Calculated properties

Nb$_{5}$V$_{2}$C$_{3}$N$_{4}$ (space group Imm2, No. 44) (-1.2% biaxial strain in the (001) plane) was studied in PBEsol, where its electronic DOS in a window of about ±0.4 eV centered on the Fermi energy equals 0.529 states/eV per atom, its strain-induced change in total energy equals 5.722 meV atom⁻¹ and its half-trace of the in-plane stress tensor (compression negative) equals -7.056 GPa. Within PET-OMAD-S+D3(BJ) (machine-learned potential), Ga2TeSe (space group P-6m2) is found to have a G$_{VRH}$ of 20.64 GPa, a Young's modulus (Voigt–Reuss–Hill average) of 52.22 GPa, a stiffness matrix element C11 of 83.47 GPa, a stiffness matrix element C12 of 25.56 GPa, a stiffness matrix element C13 of 15.94 GPa and a stiffness matrix element C33 of 58.75 GPa. BaSrAsCl (space group P4/mmm) was studied in BLYP, where its bulk modulus B$_{0}$ equals 30 GPa. Sn3C5Si4 (space group P3m1) was studied in PBEsol, where its mean atomic volume equals 14.7 Å³ per atom.